Calculated properties

| formula | symmetry | system | method | calculated electronic band gap [eV] | observed |
|---|---|---|---|---|---|
| AsTeTi | No. 12 | - | BEEF-vdW | 0.0 | - |
| Ba2CaS3 | Immm | on the lattice of Ba2SrS3 | HSEsol | 3.1 | - |
| monoclinic gallium(III) selenide | - | +3% equibiaxial strain in (010) | mTASK | 2.4 | unstrained Ga2Se3 (β, Cc): band gap 2.04 eV (77 K, indirect, electroabsorption) |
| Mg2C3 | C2/m | +3% biaxial strain in the (100) plane, other dimensions held | r²SCAN | 1.5 | - |
| NbPt | No. 10 | - | r²SCAN | 0.0 | NbPt (phase not stated): band gap 0 eV (a metal, no gap) |
| Mg2SnO4 (magnesium orthostannate) | No. 55 | - | HSE | 4.7 | - |
| CuGe2MnSc | No. 119 | - | HSE | 0.0 | - |
| Cl4Cs2F2Ge | No. 139 | +2% equibiaxial strain in (001) | r2SCAN+D3(BJ)-ATM | 3.8 | - |